Computed values

formula & case & method & remark & Ru-O distance of the bond formed in the reaction, in the product geometry [Å] & O-Si distance of the bond formed in the reaction, in the product geometry [Å] \\
\hline
amorphous SiO2 with 4.1 F per nm² & reaction RuO4 → RuO4* (with its Ru=O added across a bond of the surface's Si, which opens), 1.45 nm² cell & r²SCAN+rVV10 & one patch of a glass that a learned potential made; the product is barely a minimum; the slab has a lower form & 1.99 & 1.65 \\